* CsKCaI4 (I4mm): r²SCAN shifted to the HSE06 gap + spin-orbit coupling photon energy hν at the 1 per micron onset of direct absorption 4.84 eV, calculated offset of the absorption onset above the band gap 0.35 eV, photon energy hν at the 10 per micron onset of direct absorption 5.18 eV, absorption coefficient at 589 nm from direct transitions 0.00 per μm, ideal PCE at 0.5 μm absorber thickness (direct transitions only) 0.0 %